First-principles data

HSE06 gives substitutional Hf on the Sc site in Al3Cu2Sc (P6/mmm) (11.1% Hf-doped) a density of states within about 0.4 eV of the Fermi level of 0.245 states/eV per atom.

HSE06 predicts that a neutral Ga vacancy defect (site 1 of 5) in AlGa5N6 (Pm) (periodic cell with 24 atoms) (remark: doubtful) has a theoretical widest gap near the Fermi level of 0.964 eV.